Simulation summary

formula  space group  theory  result
NaLi2BN2  I4/mmm  DFT-PBEsol  ion-clamped dielectric constant 3.47; min. optical phonon freq. (Γ point) 13 cm⁻¹; highest zone-centre phonon wavenumber with the longitudinal-optical (LO) correction 1803 cm⁻¹
Na2TiS3  C2/m  DFT (r2SCAN)  ion-clamped dielectric constant 7.42
TlAgSe  P4/nmm  DFT (r2SCAN)  ion-clamped dielectric constant 12.73
TeSeO4  P21  DFT (r2SCAN)  ion-clamped dielectric constant 4.83
YBiWO6  C2  DFT (r2SCAN)  ion-clamped dielectric constant 4.93; min. optical phonon freq. (Γ point) 5 cm⁻¹; highest zone-centre phonon wavenumber with the longitudinal-optical (LO) correction 904 cm⁻¹
La2Hf3O9  Pmc21  DFT (r2SCAN)  ion-clamped dielectric constant 4.29; min. optical phonon freq. (Γ point) 41 cm⁻¹; highest zone-centre phonon wavenumber with the longitudinal-optical (LO) correction 828 cm⁻¹; average frequency ω_avg of the polar lattice vibrations 68 cm⁻¹
MgIn2Se4  P21/m  DFT (r2SCAN)  ion-clamped dielectric constant 6.37
Ca(N3)2  Fddd  DFT (r2SCAN)  ion-clamped dielectric constant 3.01; min. optical phonon freq. (Γ point) 63 cm⁻¹; highest zone-centre phonon wavenumber with the longitudinal-optical (LO) correction 2258 cm⁻¹
NaAlF4  C2  DFT (r2SCAN)  ion-clamped dielectric constant 1.72; minimum optical vibrational frequency 69 cm⁻¹; highest zone-centre phonon wavenumber with the longitudinal-optical (LO) correction 783 cm⁻¹; inverse effective dielectric constant (1/ε∞ − 1/ε_0) 0.390
Rb2CuRhBr6  I4  DFT (r2SCAN)  ion-clamped dielectric constant 8.50
LuBi2S4Cl  C2/m  DFT (r2SCAN)  ion-clamped dielectric constant 8.25
Cu5AuTa2Se8  P-42m  DFT (r2SCAN)  ion-clamped dielectric constant 6.97
K3Nb3O6(BO3)2  P31m  DFT (r2SCAN)  ion-clamped dielectric constant 4.08; minimum optical vibrational frequency 83 cm⁻¹; highest zone-centre phonon wavenumber with the longitudinal-optical (LO) correction 1407 cm⁻¹; inverse effective dielectric constant (1/ε∞ − 1/ε_0) 0.202
YCuZnP2  P3m1  DFT (r2SCAN)  ion-clamped dielectric constant 15.60; min. optical phonon freq. (Γ point) 86 cm⁻¹; highest zone-centre phonon wavenumber with the longitudinal-optical (LO) correction 349 cm⁻¹; inverse effective dielectric constant (1/ε∞ − 1/ε_0) 0.0241
Cs3Lu3Hf2S10  Cm  DFT (r2SCAN)  ion-clamped dielectric constant 4.74
LiSbS2  C2/m  DFT (r2SCAN)  ion-clamped dielectric constant 7.17
RuSeS  P213  DFT (r2SCAN)  ion-clamped dielectric constant 15.52; min. optical phonon freq. (Γ point) 154 cm⁻¹; highest zone-centre phonon wavenumber with the longitudinal-optical (LO) correction 382 cm⁻¹; inverse effective dielectric constant (1/ε∞ − 1/ε_0) 0.0127
RbInO2  R-3m  DFT (r2SCAN)  ion-clamped dielectric constant 3.75; min. optical phonon freq. (Γ point) 79 cm⁻¹; highest zone-centre phonon wavenumber with the longitudinal-optical (LO) correction 503 cm⁻¹
SiAsCl  Pmn21  DFT (r2SCAN)  ion-clamped dielectric constant 6.00
TaPtTl  F-43m  DFT (r2SCAN)  ion-clamped dielectric constant 20.79; min. optical phonon freq. (Γ point) 129 cm⁻¹; highest phonon frequency 187 cm⁻¹
TlAsTe2  P2/c  DFT (r2SCAN)  ion-clamped dielectric constant 25.24; min. optical phonon freq. (Γ point) -2 cm⁻¹; highest zone-centre phonon wavenumber with the longitudinal-optical (LO) correction 182 cm⁻¹
HoCuGeCl6  R3  DFT (r2SCAN)  ion-clamped dielectric constant 3.75; min. optical phonon freq. (Γ point) 52 cm⁻¹; highest zone-centre phonon wavenumber with the longitudinal-optical (LO) correction 299 cm⁻¹; average frequency ω_avg of the polar lattice vibrations 91 cm⁻¹
CsIn(CO3)2  R-3  hybrid DFT (HSE06)  ion-clamped dielectric constant 2.53; min. optical phonon freq. (Γ point) 57 cm⁻¹; highest zone-centre phonon wavenumber with the longitudinal-optical (LO) correction 1589 cm⁻¹
ErScO3  R-3  DFT (r2SCAN)  ion-clamped dielectric constant 4.11; min. optical phonon freq. (Γ point) 129 cm⁻¹; highest zone-centre phonon wavenumber with the longitudinal-optical (LO) correction 673 cm⁻¹; average frequency ω_avg of the polar lattice vibrations 291 cm⁻¹